HSE06 on r²SCAN geometries run on amorphous InGaZnO₄ (a-InGaZnO₄), Zn atom (bonded to 4 O; 3.07 Å from the defect) at an O vacancy holding one H (charge -1; as H on metal; the missing O was bonded to 2 In, 1 Ga and 1 Zn; nearest metals Zn at 1.6 Å, Ga at 2.2 Å, In at 2.4 Å, Ga at 3.1 Å and In at 3.3 Å) (remark: such values missed their lab check; a learned potential made the glass; metals trap two of the electrons, and in HSE06 such forms are almost never as stable as charge +1; the sign means little, as η is near 1) finished: electric quadrupole interaction constant C_Q(⁶⁷Zn) = -20.8 MHz